DFT results

Al₄Ni₂Fe (R-3m, No. 166) by DFT-r2SCAN -> K_0 139 GPa